Compound & Space group & Method & Result \\
\hline
intermetallic VRuOs & Ama2, #40 & r2SCAN & formation energy per atom -0.08 eV atom⁻¹ \\
magnesium niobium oxide (MgNbO$_{3}$) & P-1, #2 & r2SCAN & density ρ 4.95 g cm⁻³; E$_{hull}$ (compound itself excluded from the hull) 51 meV atom⁻¹; crystal binding energy relative to isolated atoms 6.19 eV atom⁻¹ \\
chalcopyrite LiGaTe$_{2}$ & - & an optimally tuned hybrid (PBE-based, with a spin-orbit correction) & calculated direct–fundamental bandgap difference (optimally tuned hybrid functional) 0.21 eV \\
scandium niobium nitride (ScNbN$_{2}$) & P6$_{3}$/mmc, #194 & HSE06 & calculated minimum direct band gap 0.42 eV \\
PbFCl-type GdOCl & - & r2SCAN+rVV10 & calculated electronic band gap 4.43 eV \\
sodium iron zinc arsenide (Na$_{4}$Fe$_{2}$ZnAs$_{4}$) & I-42m, #121 & r2SCAN+rVV10 & largest altermagnetic band splitting 0.63 eV; average altermagnetic spin splitting 0.116 eV; E(lowest non-altermagnetic order) − E(lowest altermagnetic order) 9.5 meV per magnetic atom \\
huntite-type YGa$_{3}$(BO$_{3}$)$_{4}$ & - & r2SCAN & total magnetic moment per atom 0.00 μ_B/atom \\
AgMnSi2O6 & C2/c & r2SCAN & volume per atom 11.0 A^3/atom \\